Simulation summary

amorphous MoO3 with 4.1 OH per nm² (a model of molybdenum's native oxide), reaction [C2H3O2]* + HfCl4 → Cl* + [C2H3O2]HfCl3* at a full inhibitor layer of acetic acid (bound by AcOH + OH* → C2H3O2* + H2O; 4.1 per nm²), less one molecule per cell,, 1.46 nm² cell | ωB97M-V//r²SCAN+rVV10 (remark: not checked against measurements; a structure isn't fully relaxed; one patch of a glass that a learned potential made; other bonds change too; the reference layer relaxed to a lower form) | reaction energy (from the separated reactants to the adsorbed products): -1.27 eV
reaction Rh(CO)* → Rh* + CO* on Rh(111) precovered with 9.9 AlCl per nm², periodic surface cell of 1.01 square nanometres | RPBE//rev-vdW-DF2 (remark: this method puts whole depositions too far uphill; the surface itself rearranges; the layer rearranges into a higher form than its reference, and a lower one may exist; an adsorbed state may be short-lived) | reaction energy (each species adsorbed separately): 1.54 eV
Ir(C2H4)(CO)3(ads) → Ir(CO)3(ads) + C2H4(ads) on Ir(111) | RPBE//rev-vdW-DF2 (remark: this method puts whole depositions too far uphill; a ligand is bound by another atom than usual) | reaction energy (each species adsorbed separately): -0.28 eV
step in which adsorbed CHCHCCHCHO and adsorbed O react to give adsorbed CCHCCHCHO and adsorbed OH on Ru(0001) | RPBE//rev-vdW-DF2 (remark: not checked against measurements) | reaction energy (each species adsorbed separately): 0.46 eV
reaction SiN(C(CH3)(NCH(CH3)2))(CH(CH3)2)* → iPr-amd* + Si* on Co/Si-terminated CoSi(100), iPr-amd: N,N'-diisopropylacetamidinate | RPBE//rev-vdW-DF2 (remark: not checked against measurements) | reaction energy (each species adsorbed separately): -0.32 eV
the reaction CHNH* → CH* + NH* on Al/Rh-terminated RhAl(110) | rev-vdW-DF2 (remark: not checked against measurements) | reaction energy (each species adsorbed separately): 0.26 eV
SiF2I2* → SiF2I* + I* on the Si-terminated NiSi2(111) surface | optB88-vdW//rev-vdW-DF2 (remark: not checked against measurements) | reaction energy (each species adsorbed separately): -1.09 eV
loss of one H atom from adsorbed H2O to the Mo(111) surface, leaving OH* and H* | optB88-vdW//rev-vdW-DF2 (remark: not checked against measurements) | reaction energy (each species adsorbed separately): -1.12 eV
amorphous hydrogenated silicon carbide (a-SiC:H) containing 42 at.% hydrogen (Si40C44H60 model), reaction Si-C + NH3 → Si-NH2 + H-C of one molecule with one Si-C bond, at one 1.91 Å bond picked for a low transition state and for a low product, with the attacked Si bonded to 1 H and 3 C, and the leaving C to 1 H and 3 Si at angles of 101°, 103° and 131° to the bond | r²SCAN on r²SCAN+rVV10 geometries (remark: the same calculation in r2SCAN+rVV10 missed its lab check on reaction energies; the glass is a bond-switching model) | reaction energy (from the free gas and the empty glass, negative if favourable): -0.91 eV
loss of one H atom from adsorbed CH3CH2C(O)CHCHCHCH to the Co(0001) surface, leaving CH3CH2C(O)CCHCHCH* and H* | rev-vdW-DF2 (remark: not checked against measurements) | reaction energy (each species adsorbed separately): -0.16 eV
SiH2N(C(CH3)(NCH3))(CH3)* + H* formation from SiH3N(C(CH3)(NCH3))(CH3)* on (110)-oriented, Ru/Si-terminated RuSi in its CsCl-type phase | rev-vdW-DF2 (remark: not checked against measurements) | reaction energy (each species adsorbed separately): -0.20 eV
SiH2F2* → SiHF2* + H* on the Si-terminated tetragonal MoSi2(112) surface | RPBE//rev-vdW-DF2 (remark: not checked against measurements) | reaction energy (each species adsorbed separately): -1.03 eV
CH3CHNHCH3(ads) → CH3CNHCH3(ads) + H(ads) on NiSi(111) with mixed Ni/Si termination | rev-vdW-DF2 (remark: not checked against measurements) | reaction energy (each species adsorbed separately): -0.12 eV
otherwise H-covered AlN(0001), reaction NH2* + H* → NH3(g) (recombinative desorption) at two neighbouring top atoms (Al-NH2 and Al-H), H on three top atoms in four, 1.00 nm² cell | rev-vdW-DF2//r²SCAN+rVV10 (remark: not checked against measurements; the path was followed in a higher electronic state; the surface rearranged as it relaxed) | reaction energy (to the adsorbed products, before desorption): 1.84 eV | desorption energy of the gaseous product: 2.07 eV
reaction cyclo[C(CHCH2)CCHCHCH]* → cyclo[C(CH)CCHCHCH]* + CH2* on Si-terminated IrSi(011) (axes b < a < c) | RPBE//rev-vdW-DF2 (remark: not checked against measurements) | reaction energy (each species adsorbed separately): 0.22 eV
B-doped silica glass with B/Si = 4/15 (simulated as Si30B8O72), reaction Si-O + HF → Si-F + H-O of one molecule with one Si-O bond, for one 1.63 Å Si–O bond chosen for its low-energy transition state, attacked Si coordinated by 4 O, leaving O by 2 Si, Si–O–Si angle 133° | rev-vdW-DF2 on r²SCAN+rVV10 geometries (remark: the same calculation in r2SCAN+rVV10 missed its lab check on reaction energies; the glass is a bond-switching model) | reaction energy (from the free gas and the empty glass, negative if favourable): 0.03 eV
NH3* + I* → NH2* + HI* on Al-terminated Al3Ta(110) | rev-vdW-DF2 (remark: not checked against measurements) | reaction energy (each species adsorbed separately): 1.10 eV
pristine Cu(111), reaction HfCp(NMe2)3 → C11H22HfN3* + H* (by C-H scission; HfCp(NMe2)3 = (cyclopentadienyl)tris(dimethylamido)hafnium) at a full inhibitor layer of hexafluoroacetylacetone (enol) (bound by Hhfac → C5HO2F6* + ½ H2; 2.7 per nm²), less one molecule per cell,, 1.48 nm² periodic slab model | optB88-vdW//r²SCAN+rVV10 (remark: not checked against measurements; a product has no bond to the surface, and might desorb; the inhibitors move aside, over an unknown barrier) | reaction energy (from the separated reactants to the adsorbed products): -1.17 eV
pristine Pt(111), reaction [C2H4O]H* + MoO2Cl2 → [C2H4O]MoO2Cl* + HCl at a full inhibitor layer of ethanol (bound by EtOH → C2H5O* + ½ H2; 4.2 per nm²), less one molecule per cell,, 1.67 nm² periodic slab model | r²SCAN+rVV10 (remark: not checked against measurements) | reaction energy (from the separated reactants to the adsorbed products): -0.34 eV | reaction energy (from the separated reactants to the separated products): -0.37 eV
otherwise clean Si(001)-2×1 with its in-plane lattice constant strained by −1.5%, reaction BH2* → BH* + H* (decomposition of an adsorbed fragment; the group's H moves to a surface Si atom that is three or more bonds from its site, and its B atom bonds to a surface Si atom that is two bonds from its site) at the two atoms of one dimer (Si-BH2 and Si-H), 2.29 nm² simulation cell | r²SCAN+rVV10 (remark: not checked against measurements; a state with two lone dangling bonds may have a lower, spin-polarized form; the initial surface has a lower form; the surface rearranged as it relaxed) | reaction energy: -0.91 eV
H2O* + I* → HI* + OH* on Al-terminated Al3Ti(110) | rev-vdW-DF2 (remark: not checked against measurements) | reaction energy (each species adsorbed separately): 0.51 eV
otherwise hydrogen-terminated Si(001) 2x1 surface, reaction SnH3* + H* → SnH2* + H2(g) (elimination from an adsorbed fragment; the group's H leaves with the other site's H) at neighbouring atoms of two dimers in one row (Ge-SnH3 and Ge-H), 2.36 nm² simulation cell | rev-vdW-DF2//r²SCAN+rVV10 (remark: not checked against measurements) | reaction energy (to the separated products, at the best site found): 0.32 eV
step Ni(CH3N(CH2)CH2CH2N(CH3)CH3)* → Ni* + CH3N(CH2)CH2CH2N(CH3)CH3* on the Al/Ni-terminated NiAl(110) surface | rev-vdW-DF2 (remark: this method puts whole depositions too far uphill) | reaction energy (each species adsorbed separately): 0.52 eV
reaction cyclo[CCCHCHCHCH]* → CCHCHCHCHC* on Si-terminated C54-TiSi2(111) | r²SCAN+rVV10//rev-vdW-DF2 (remark: not checked against measurements) | reaction energy (each species adsorbed separately): 0.99 eV
amorphous SiO2 with 4.1 OH per nm², reaction O-[C3H9Si]* + HfCp(OMe)3 → O-Hf(C5H5)(OMe)2* + [C3H9Si]OMe (HfCp(OMe)3 = (cyclopentadienyl)trimethoxohafnium) at a full inhibitor layer of (dimethylamino)trimethylsilane (bound by SiMe3(NMe2) + H* → SiC3H9* + C2H7N; 2.8 per nm²), less one molecule per cell,, 1.45 nm² cell | HSE06-D3(BJ)//r²SCAN+rVV10 (remark: not checked against measurements; one patch of a glass that a learned potential made; the slab has a lower form) | reaction energy (from the separated reactants to the adsorbed products): 0.06 eV
pristine W(110), reaction Mo(CO)6 → Mo(CO)5* + CO* at a full inhibitor layer of butyltrihydroxysilane (bound by Si(nBu)(OH)3 → SiC4H11O3* + ½ H2; 5.4 per nm²), less one molecule per cell,, 1.48 nm² periodic slab model | optB88-vdW//r²SCAN+rVV10 (remark: not checked against measurements; other bonds change too; the inhibitors move aside, over an unknown barrier; the reference layer relaxed to a lower form) | reaction energy (from the separated reactants to the adsorbed products): 1.13 eV
amorphous TiO2 surface bearing 4.1 OH groups per nm², reaction Ru(tmm)(CO)3 → Ru(tmm)(CO)2* + CO (Ru(tmm)(CO)3 = tricarbonyl(trimethylenemethane)ruthenium) at a full inhibitor layer of butylphosphonic acid (bound by BuPO3H2 + OH* → PC4H10O3* + H2O; 3.4 per nm²), less one molecule per cell,, 1.46 nm² periodic slab model | r²SCAN+rVV10 (remark: not checked against measurements; one patch of a glass that a learned potential made; the reference layer relaxed to a lower form) | reaction energy (from the separated reactants to the adsorbed products): 1.95 eV | reaction energy (from the separated reactants to the separated products): 2.08 eV
Cl-covered Re(0001) (1.0 Cl atoms per nm² on the terrace), etch step *Re + *Cl → ReCl(g) (the Re is an adatom, and takes Cl from the terrace), in-plane supercell area: 1.05 nm2 | rev-vdW-DF2//r²SCAN+rVV10 (remark: not checked against measurements; the open-shell product is less sure) | reaction energy (to the separated products): 7.04 eV | desorption energy of the gaseous product: 7.29 eV
amorphous Si2N2O (1.7 NH2/nm², 3.4 OH/nm², 3.4 NH/nm²), reaction N-H* + PH2(tBu) → N-PH(tBu)* + H2 (PH2(tBu) = (tert-butyl)phosphine), 1.18 nm² periodic slab model | r²SCAN+rVV10 (remark: not checked against measurements; its edge-sharing tetrahedra may be unusually reactive; one patch of a glass that a learned potential made; the slab has a lower form) | reaction energy (from the separated reactants to the separated products): -0.08 eV
unpassivated β-Si3N4(0001), reaction Hf(NMe2)3* → Hf(NMe2)2* + NMe2* (further dissociation; following Hf(NMe2)4 → Hf(NMe2)3* + NMe2*; the grafted Hf is bonded to one N of the surface), 1.50 nm² simulation cell | RPBE//r²SCAN+rVV10 (remark: not checked against measurements; other bonds change too; the initial surface has a lower form) | reaction energy: 0.68 eV
clean GaN(0001)-2×2 with Ga adatoms, reaction Al(CH3)3(g) → Al(CH3)2* + CH3* (dissociative adsorption; Al(CH3)2 goes to the Ga rest atom and CH3 to the Ga adatom) at an adatom and the nearest rest atom (bare Ga and bare Ga), 1.05 nm² cell | r²SCAN+rVV10 (remark: not checked against measurements) | reaction energy (from the separated reactants to the product): -2.04 eV
C2H6(ads) → C2H5(ads) + H(ads) on Al3Sc(111) with mixed Al/Sc termination | rev-vdW-DF2 (remark: not checked against measurements) | reaction energy (each species adsorbed separately): 0.09 eV